DFT results

1. Y11BeW12O48 (space group P1): r2SCAN+U density 7.16 g/cm³, energy above competing phases 85 meV/atom
2. CaTi2Nb4N10 (space group P2_1/m): r²SCAN density 5.22 g/cm³, energy above competing phases 42 meV/atom, cohesive energy 6.28 eV/atom
3. NbMoS4 (space group Pmmn), NM calculation: r²SCAN formation energy -1.08 eV/atom
4. Y2NbVO8 (space group I-4): GW (G0W0@r2SCAN) calculated band gap 5.02 eV
5. C15 NbCo2: r²SCAN density 8.99 g/cm³, energy above competing phases 17 meV/atom, cohesive energy 5.34 eV/atom, states at Fermi level 0.68 per eV per atom
6. Cs3TlMo2(SO4)6 (space group P-3): r2SCAN+U shear modulus 17 GPa, Young's modulus 42 GPa
7. IrGe2(116) (space group I4_1/acd): r²SCAN surface energy 1.12 J/m2
8. Cs2Li5Sb2 (space group P-3m1): r2SCAN+rVV10 volume 31.8 Å³/atom
9. Ba2Sr2O(O2)3 (space group P4/mmm): HSE formation energy -2.01 eV/atom
10. LaTeBr (space group Pnma): DD-r2SCANH with spin-orbit coupling excess of the least direct gap over the band gap by DD-r2SCANH 0.02 eV
11. zinc-blende beryllium telluride: r²SCAN electronic permittivity by r2SCAN 6.89 [lab value: electronic permittivity 7 (zinc blende, 298 K, infrared reflection)]
12. Ca8(HTe)(OH)15 (space group Cm): r2SCAN+rVV10 formation energy -1.93 eV/atom
13. Li2Ti4N5 (space group P-3m1): r²SCAN shear modulus 157 GPa, Young's modulus 370 GPa
14. silver oxalate(10-2) (space group P2_1/c): r²SCAN surface energy 0.31 J/m2
15. NiAs-type PtSb(11-20): r²SCAN work function 4.71 eV
16. Mg3Sc6Zr2Te14Se2 (space group R3m): r2SCAN+rVV10 density 4.92 g/cm³, energy above competing phases 35 meV/atom, cohesive energy 4.35 eV/atom
17. HfSn3O8 (space group P2/m): HSE calculated least direct gap 3.44 eV, calculated band gap with spin-orbit coupling 3.44 eV
18. KTl3F4(113) (space group P4/nmm): r2SCAN+rVV10 surface energy 0.29 J/m2
19. Ga2SiS2 (space group P-3m1): r2SCAN+D4 shear modulus 24 GPa, Young's modulus 60 GPa
20. Mg2HfTe4(001) (space group P4_122): r2SCAN+rVV10 (remark: may be polar) surface energy 0.53 J/m2
21. LiSr4BiTe3 (space group P-3m1), neutral tellurium vacancy: r2SCAN+rVV10 change of the net moment by a vacancy 0.00 μB
22. Mo3Ga2N2(10-10) (space group P-6m2): r²SCAN surface energy 1.55 J/m2
23. LuBiO4 (space group P2/c): r²SCAN shear modulus 33 GPa, Young's modulus 93 GPa
24. Cs3LiAg2TeS2 (space group P2_1/m): HSE06+D3 calculated least direct gap 2.19 eV, calculated band gap with spin-orbit coupling 2.09 eV, density 5.42 g/cm³, energy above competing phases 21 meV/atom
25. La3Cu3Sb4 (space group R-3m): r2SCAN+rVV10 magnetic moment 0.00 μB/atom
26. CrSn2O4(PO4)2 (space group Pbcn): r2SCAN+rVV10 volume 13.7 Å³/atom
27. Nb4Al4Si4C11 (space group R-3m): r²SCAN density 4.76 g/cm³, energy above competing phases 58 meV/atom, cohesive energy 6.53 eV/atom, states at Fermi level 0.13 per eV per atom
28. Rb2HgH4(101) (space group P2_1/m): r²SCAN surface energy 0.14 J/m2
29. yttrium dialuminide (space group P6_3/mmc): r²SCAN magnetic moment 0.00 μB/atom
30. KTlI4 (space group I4mm): HSE calculated least direct gap 2.15 eV
31. indium monoselenide (space group R-3m): rev-vdW-DF2 density 4.95 g/cm³, energy above competing phases 27 meV/atom [lab value: InSe (phase not stated): density 5.55 g/cm³]
32. ZnIn3Te5 (space group P3m1): rev-vdW-DF2 formation energy -0.25 eV/atom